[MACE-MPA-0 (machine-learned potential)] Fe5PtPd2Ni2 [P4mm]: formation energy = -0.1 eV per atom
[r²SCAN+SOC] CaYPt4Sn2 [No. 187], (11-20) face, d_slab = 9.0 Å (remark: doubtful: it includes the strain energy of another functional's geometry): surface energy = 1.2 J/m²
[DFT-HSE06] SrMnSb2 [No. 129], (101) face, d_slab = 4.1 Å (remark: not the ground state; doubtful: it includes the strain energy of another functional's geometry): surface energy = 0.5 J/m²
[DFT-PBEsol] YScAuAg, (110) film, about 10 Å thick, with Mg for the outermost Ag: mean distance to the nearest neighbour = 2.857 Å, height between the outermost atoms = 7.970 Å, distance from a replaced site to the nearest atom of the rest of the film = 2.975 Å
[WC] TiNb2Zn6 [No. 191], (10-10) face, d_slab = 6.3 Å: density of states within about 0.2 eV of the Fermi level = 1.040 states/eV per atom
[DFT-PBEsol] BaTeSe2 [No. 15], (001) face, d_slab = 3.6 Å: calculated band gap = 1.1 eV
[DFT-PBEsol] TmAuSn [F-43m], (110) surface, 4.7 Å film: magnetic moment = 0.5 μB per atom
[r²SCAN+SOC] Nb2Rh [No. 140], (100) face, d_slab = 9.3 Å: work function = 3.8 eV
[DFT-r2SCAN] MoNiB2 [No. 62]: volume = 9 Å³ per atom
[GAM] Y3Ag2Al7 [C2/m], Pb substituting for Al (6-fold site), 1 in 21: density of states within about 0.4 eV of the Fermi level = 0.351 states/eV per atom
[r²SCAN+SOC] Nb2CuC [P63/mmc], (11-20) surface, 6.2 Å film (remark: doubtful: it includes the strain energy of another functional's geometry): surface energy = 2.2 J/m²
[SOGGA] CoAgAl2 [No. 119], Ni dopant on a Co site (Ni_{Co}), on 1 of 9 sublattice sites: density of states within about 0.4 eV of the Fermi level = 0.432 states/eV per atom